vdW-DF-cx predicts that KGaPbS4 (space group I-4, no. 82) (in the KGaSnS4 lattice) has a hole effective mass (harmonic mean over directions) of 1.446 m_0.
HSE06+D3(BJ) gives C6H5FN2 (space group P-1, no. 2) (at 6 GPa) (remark: doubtful) a hole effective mass (harmonic mean over directions) of 3.135 m_0.
DFT (PBEsol) gives GdY3Ga4O12 (space group Pm, no. 6) (remark: doubtful) a hole effective mass (harmonic mean over directions) of 2.968 m_0.
HLE16 gives Rb2HgSnSe4 (space group I-42m, no. 121) a hole effective mass (harmonic mean over directions) of 1.268 m_0.
DFT (PBEsol) predicts that NaCuBi2O2Se2 (space group P-4m2, no. 115) (remark: doubtful) has a hole effective mass (harmonic mean over directions) of 0.641 m_0.
SCAN+rVV10 predicts that ZnCdS4 (space group P2_1/c, no. 14) has a hole effective mass (harmonic mean over directions) of 0.471 m_0.
AM05 gives CuGa2PS2 (space group I-4m2, no. 119) (+3% axial strain in the [001] direction) a hole effective mass (harmonic mean over directions) of 0.297 m_0, a total energy per atom referenced to zero strain of 4.026 meV/atom and a uniaxial stress (tension positive) of 2.301 GPa.
revTPSS gives a 2D slab of WMoS3Se (uniaxial strain of -1% in the sheet plane, transverse to the shortest primitive vector) a hole effective mass (harmonic mean over directions) of 0.500 m_0.
HSE06 hybrid DFT gives CsInCdCl6 (space group P312, no. 149) (remark: doubtful) a hole effective mass (harmonic mean over directions) of 4.558 m_0.
DFT (PBEsol) gives H4Pb2CuO4Br2 (space group P4mm) (remark: doubtful: the gap is so narrow that the bands may be inverted) a hole effective mass (harmonic mean over directions) of 1.350 m_0.
DFT (PBEsol) predicts that La3NbO7 (space group Pnma) (-2.4% biaxial strain in the (100) plane) has a hole effective mass (harmonic mean over directions) of 2.112 m_0, a total energy per atom referenced to zero strain of 10.27 meV/atom and a mean in-plane stress (negative in compression) of -4.698 GPa.
DFT (PBEsol) gives Zn4SnTe4Se (space group Cm, no. 8) a hole effective mass (harmonic mean over directions) of 0.854 m_0.